Simulation summary

With rev-vdW-DF2, we obtain for C<sub>6</sub>H<sub>6</sub> on Ir(100) a minimum adsorbate–surface C–Ir distance of 2.13 Å and a d<sub>max</sub>(C-C) within the adsorbate of 1.47 Å.